DFT results

We ran r2SCAN + T-matrix and Boltzmann transport on iron replacing carbon in 3C-silicon carbide (charge +3, 3 unpaired electrons, Fe relaxed off the site, like an interstitial beside a vacancy, no free-carrier scattering, 1e20 defects/cm³) (remark: this method missed its lab check on dopants that give free carriers; leaves out scattering by the defect's spin or reorientation; may not be converged in the phonon mesh) and found that its lattice thermal conductivity at 300 K with defect scattering from the mass difference only is 276 W m⁻¹ K⁻¹.